First-principles data

* diamond cubic Si [Fd-3m], Se on Si's site next to a vacancy of Si, charge 0, spin 1, about C3v symmetry: r²SCAN on HSE06 geometries (remark: such values missed their lab check; the ground state is unsure; not corrected for spin contamination) D_SS 597 MHz, magnitude of the spin-spin contribution to the fine-structure parameter E 0.00 MHz